Calculated properties

r2SCAN+rVV10//rev-vdW-DF2 gives the reaction Mo(PhEt)2* + O* → Mo(PhEt)* + cyclo[C(CH2CH3)CHCH(O)CHCHCH]* on Mo(111) (PhEt: ethylbenzene) (remark: the same calculation in rev-vdW-DF2 missed its lab check; only an estimate, as no saddle converged; the top lies below the separated reactants or products) a transition-state energy relative to the separately adsorbed reactants of -0.18 eV. rev-vdW-DF2 gives the reaction Ru(Me-amd)* + O* → Ru* + CH3NC(CH3)(O)NCH3* on Ru(0001) (Me-amd: N,N'-dimethylacetamidinate) (remark: this method missed its lab check; the saddle is only one stage's, and another may be higher; DFT didn't follow the whole path) a transition-state energy relative to the separately adsorbed reactants of 2.45 eV.